* Zn4Pt4La3 [C2/m], Ni-on-Zn substitution (NiZn), on 1 of 12 sublattice sites: SevenNet-l3i5 (machine-learned potential) energy of substitution 0.63 eV
* InCoIrHf [F-43m], (110)-oriented surface, 6.7 Å thick film: hybrid DFT (HSE06) total magnetic moment per atom 0.24 μB per atom
* PbCO2Cl [C2/m], (110)-oriented surface, 16.6 Å thick film: DFT (r2SCAN) surface energy per unit area 0.24 J/m²
* Ga5InSb6 [R3], neutral In antisite on the Ga site (InGa) (site 2 of 3), relative to the pure elements, supercell of 24 atoms: AM05 (remark: doubtful: it includes the strain energy of another functional's geometry) E_form 0.19 eV
* Ni2Pt2Fe [R3m], (11-20)-oriented surface, 9.3 Å thick film: r2SCAN+rVV10 near-Fermi-level density of states (DOS, window half-width ≈ 0.2 eV) 0.784 states/eV per atom, spin polarization P close to the Fermi level -47.25 %, highest spin magnetic moment among all atomic sites 3.296 μB
* GaNi2Y [R-3m], (11-20)-oriented surface, 12.3 Å thick film: rev-vdW-DF2 WF 4.32 eV
* Ba2Ca7 [P-31m]: optB88-vdW (remark: doubtful: it includes the strain energy of another functional's geometry) E_f 0.04 eV per atom
* Al2Y6C [Fm-3m], (111)-oriented surface, 16.6 Å thick film: HISS WF 3.71 eV
* Fe2CaSi2 [Fmmm]: hybrid DFT (HSE06) (remark: doubtful: the cell isn't fully relaxed) volume 15.6 Å^3/atom
* SiGe [P-6m2], As-on-Ge substitution (AsGe) (site 1 of 3), on 1 of 24 sublattice sites: N12 (remark: doubtful: the moment doesn't fit the electron count, so bands are partly filled on this k-mesh) net spin magnetic moment per cell 0.547 μB, highest spin magnetic moment among all atomic sites 0.022 μB
* ScVO4 [Cmcm]: WC (remark: doubtful) harmonic mean of the directional hole effective masses 2.263 mₑ
* Mg2LaSi2 [I4/mmm], As substituting for Si, 4.17% As: HSE03 near-Fermi-level density of states (DOS, window half-width ≈ 0.4 eV) 0.360 states/eV per atom
* Y2CI2 [R-3m], Si-on-C substitution (SiC), on 1 of 7 sublattice sites: DD-RSH-CAM calculated largest spacing between adjacent energy levels near the Fermi level 1.207 eV, calculated energy gap between occupied and unoccupied states 1.207 eV
* LaSbO4 [C2/c], (001) surface, 8.2 Å film: hybrid DFT (HSE06) mean nearest-neighbour (NN) spacing 2.017 Å, separation of the film's two opposite outermost atomic planes 7.543 Å, separation of the closest pair of atoms 1.886 Å
* W2S3Te [R3m]: r2SCAN+D3(BJ) stiffness matrix element C44 15.02 GPa, ν_VRH 0.222
* VCaNaO4 [Cmcm], Sn-on-vanadium substitution (Sn_V), on 1 of 4 sublattice sites: DD-RSH-CAM calculated largest spacing between adjacent energy levels near the Fermi level 3.527 eV, calculated energy gap between occupied and unoccupied states 0.000 eV, net spin magnetic moment per cell 1 μB, highest spin magnetic moment among all atomic sites 0.428 μB
* NbAlSc2O7 [Cm], (010)-oriented surface, 8.9 Å thick film: hybrid DFT (HSE06) valence band maximum below the vacuum level 7.45 eV
* Ni2ZrGe3 [I4/mmm], (101)-oriented surface, 7.7 Å thick film: DFT (r2SCAN) near-Fermi-level density of states (DOS, window half-width ≈ 0.2 eV) 0.631 states/eV per atom
* ZnCaAs [C2/m], (100)-oriented surface, 9.8 Å thick film: SG4 WF 3.11 eV
* ZrRuPdGa [I-4m2], neutral Zr vacancy, 32-atom cell, from the pure elements: PET-OMat-S (machine-learned potential) E_form 2.99 eV
* triiron boride [Pnma], (010)-oriented surface, 9.8 Å thick film: hybrid DFT (HSE06) (remark: doubtful) WF 3.54 eV
* Na3B20 [P2/m], C substituting for B (site 2 of 6), 1 in 40: SevenNet-l3i5 (machine-learned potential) energy of substitution 0.23 eV
* hafnium germanate [C2/c], Ta-on-Hf substitution (TaHf), on 1 of 4 sublattice sites: PET-OMat-S (machine-learned potential) energy of substitution 3.13 eV
* scandium monotelluride [P4/nmm], neutral Te monovacancy (VTe), 32-atom supercell: DFT (r2SCAN) average displacement of first-nearest-neighbor atoms away from the defect site -0.133 Å, maximum host-atom displacement Δr_max 0.336 Å